Computed values

When Ta substituting for Hf in HfZr2N3 [I4/mmm] (1 in 5) is calculated with DFT-PBE, the DOS near E$_{F}$ (about ±0.4 eV) is 0.331 states/eV per atom. We ran DFT (LDA) on Br substituting for S in CuS2 [Pa-3] (1 in 16) and found that its DOS near E$_{F}$ (about ±0.4 eV) is 0.470 states/eV per atom. When neutral antisite Sn on the Ge sublattice (site 1 of 7) in Sn$_{4}$Ge$_{7}$Si [No. 156] (supercell size: 36 atoms) is calculated with DFT (LDA), the DOS near E$_{F}$ (about ±0.4 eV) is 0.157 states/eV per atom. We ran GFN1-xTB (tight binding) on Ge$_{6}$SiC$_{3}$ [No. 8] and found that its DOS near E$_{F}$ (about ±0.4 eV) is 0.037 states/eV per atom and its mixing energy relative to Ge$_{3}$Si$_{2}$ and Ge$_{3}$C$_{2}$ in the Cm structure is -15.01 meV atom⁻¹. We ran DFT-PBE on MoW$_{2}$N$_{3}$ [No. 31] and found that its DOS near E$_{F}$ (about ±0.4 eV) is 0.544 states/eV per atom. We ran DFT (LDA) on Zr replacing Hf in VTiHf$_{2}$N$_{4}$ [No. 65] (x_Zr = 25%) and found that its DOS near E$_{F}$ (about ±0.4 eV) is 0.487 states/eV per atom, its spin polarization ratio near the Fermi energy is 4.76 %, its M$_{tot}$ per cell is 1.254 μ_B and its highest spin magnetic moment among all atomic sites is 0.618 μ_B. We ran DFT-PBEsol on Bi replacing Tl in TlZr$_{3}$ [No. 223] (sublattice concentration 1/8) and found that its DOS near E$_{F}$ (about ±0.4 eV) is 1.050 states/eV per atom. When B replacing N (next to 3 Hf and 3 Zr) in TiZrHfN$_{3}$ [No. 156] (sublattice concentration 1/12) is calculated with DFT-PBEsol, the DOS near E$_{F}$ (about ±0.4 eV) is 0.341 states/eV per atom. When a neutral vacancy on the S sublattice (site 2 of 4) in MoW$_{2}$NbS$_{8}$ [No. 187] (supercell size: 36 atoms) is calculated with DFT (LDA), the DOS near E$_{F}$ (about ±0.4 eV) is 0.213 states/eV per atom. When Bi replacing Mo in MoNb$_{2}$TiN$_{4}$ [No. 187] (sublattice concentration 1/4) is calculated with DFT-PBE, the DOS near E$_{F}$ (about ±0.4 eV) is 0.539 states/eV per atom. When BaCuO2 [Cmcm] is calculated with LAK, the DOS near E$_{F}$ (about ±0.4 eV) is 0.179 states/eV per atom. When a neutral B vacancy in AlB2-type TiB2 [P6/mmm] (24-atom cell) is calculated with DFT-PBE, the DOS near E$_{F}$ (about ±0.4 eV) is 0.271 states/eV per atom.